First-principles data

| formula | symmetry | case | theory | remark | result | lab value |
|---|---|---|---|---|---|---|
| GaFeO₄ | P2₁/c, monoclinic | - | MACE-MPA-0 (machine-learned potential) | not the ground state | bulk modulus K 118 GPa | - |
| Ni₅PdTe₆Se₂ | R3m, rhombohedral | ε_biax = +1% in the (0001) plane | r2SCAN | - | mean atomic volume 21 Å³/atom | - |
| Rh₃Pu | Pm-3m, cubic | ε_biax = +1% in the (110) plane | LAK | - | theoretical Eg 0.0 eV | unstrained Rh3Pu (AuCu3 type, Pm-3m): band gap 0 eV (metallic, no gap) |
| Al₄Co₃ | I4/mmm, tetragonal | +1.5% equibiaxial strain in (001), other strain components zero | PBEsol | - | electronic DOS in a window of about ±0.2 eV centered on the Fermi energy 0.664 states/eV per atom; spin polarization ratio near the Fermi energy -31.15 %; maximum local spin moment 1.001 μB; strain energy 5.392 meV/atom; mean in-plane stress (negative in compression) 4.694 GPa | - |
| Hg₂Cd₂MgSe₅ | C2/m, monoclinic | - | PET-OMAD-S (machine-learned potential) | - | min. optical phonon freq. at Γ (imag. as negative) -60.09 cm-1 | - |
| In₂Au | Pnma, orthorhombic | ε_biax = +2% in the (010) plane | PBEsol | doubtful | electronic DOS in a window of about ±0.4 eV centered on the Fermi energy 0.385 states/eV per atom; strain energy 4.183 meV/atom | - |
| CClN | I4mm, tetragonal | - | MACE-MPA-0+D3(BJ) (machine-learned potential) | - | formation enthalpy 0.2 eV/atom | - |
| GaZnV | P6₃/mmc, hexagonal | under an applied pressure of 1.5 GPa | r2SCAN | - | electronic DOS in a window of about ±0.2 eV centered on the Fermi energy 0.561 states/eV per atom; spin polarization ratio near the Fermi energy 9.21 %; maximum local spin moment 1.578 μB | - |
| Cd₂SrAs₂ | P-3m1, trigonal | under uniaxial strain of -0.8% in the [0001] direction | TPSS | - | mean atomic volume 26 Å³/atom | - |
| Mo₂S₂SeTe | - | two-dimensional crystal, biaxially strained in plane by +0.8% | MGGAC | doubtful | conduction band minimum below the vacuum level 4.7 eV | - |
| CH₇P₇Se₄ | Pc, monoclinic | - | r²SCAN+D3(BJ) | - | density ρ 2.604 g/cm3; mean nearest-neighbour (NN) spacing 1.681 Å; unit-cell edge length a 4.208 Å; lattice constant b 8.503 Å; c-axis lattice parameter 20.11 Å; β (conventional cell) 102.0 deg | - |
| SnAg₅ | R32, rhombohedral | - | PBEsol | - | formation enthalpy 0.0 eV/atom | - |